| formula | system | functional | remark | result |
|---|---|---|---|---|
| freestanding Hf₀.₅Zr₀.₅O₂ membrane with (100) faces and 6 cation layers, derived from the centrosymmetric Pbcn polymorph | -3% equibiaxial strain, adsorbate-free, plane-by-plane Hf/Zr alternation, hkl relative to a 4.9 × 5.7 × 5.2 Å cell | r²SCAN+rVV10 | not checked against measurements; it may have no barrier to the lower form; only metastable | ⟨M–O⟩ bond length of 2-coordinated O at the lower-vacuum-level termination 1.98 angstrom; average Bader charge of O bonded to 2 cations at the surface with the lower vacuum level -1.21 e; ⟨M–O⟩ bond length of 4-coordinated O at the lower-vacuum-level termination 2.26 angstrom; average Bader charge of O bonded to 4 cations at the surface with the lower vacuum level -1.38 e |
| a free-standing (210) film of 4 cation layers cut from brookite (Pbca) TiO2 | indexed on a 9.2 × 5.4 × 5.1 Å cell, with 4 H2O taken up on each face per 73 Å² cell | r²SCAN+rVV10 | not checked against measurements; sensitive to the arrangement of H | ⟨M–O⟩ bond length of 2-coordinated O at the higher-vacuum-level termination 1.89 angstrom; avg. O Bader charge (bound to 2 cations, higher-E_vac face) -1.12 e; ⟨M–O⟩ bond length of 3-coordinated O at the higher-vacuum-level termination 1.97 angstrom; avg. O Bader charge (bound to 3 cations, higher-E_vac face) -1.18 e; ⟨d(OH–cation)⟩ for OH bound to 1 cation (higher-vacuum-level surface) 1.88 angstrom; average net Bader charge of OH with 1 cation neighbor at the higher-vacuum-level surface -0.57 e |
| unsupported (001) nanosheet of 4 cation layers taken from the θ polymorph of Al₂O₃ (C2/m) | orientation given in the axes of a 11.8 × 2.9 × 5.6 Å cell, both faces clean | r²SCAN+rVV10 | not checked against measurements; it may have no barrier to the lower form; only metastable | ⟨M–O⟩ bond length of 2-coordinated O at the lower-vacuum-level termination 1.76 angstrom; average Bader charge of O bonded to 2 cations at the surface with the lower vacuum level -1.64 e; ⟨M–O⟩ bond length of 3-coordinated O at the lower-vacuum-level termination 1.90 angstrom; average Bader charge of O bonded to 3 cations at the surface with the lower vacuum level -1.65 e |
| free-standing ZrO₂ slab (parent phase: polar orthorhombic Pca21, orientation: (101), cation layers: 5) | bare slab, polar direction along c | r²SCAN+rVV10 | not checked against measurements; it may have no barrier to the lower form; only metastable | average metal–oxygen bond distance for O bonded to 2 cations at the negatively poled surface 2.00 angstrom; average net Bader charge of O with 2 cation neighbors at the P− surface -1.25 e; average metal–oxygen bond distance for O bonded to 3 cations at the negatively poled surface 2.15 angstrom; average net Bader charge of O with 3 cation neighbors at the P− surface -1.31 e |